First-principles data

Si(100)-(2×1), with one H on each dimer atom, carrying the product of Si-H* + Ru(dmpd)2 → Si-Ru(dmpd)* + Hdmpd (with further changes of bonds), reaction RuH(dmpd)* + H2 → RuH2* + Hdmpd, supercell area of 1.18 nm² by r2SCAN+rVV10 (remark: not checked against measurements; a higher saddle may lie on the way; includes a rearrangement of the surface; other bonds change too; the precursor's own reaction is doubtful) => E<sub>a</sub> from the adsorbed state 1.07 eV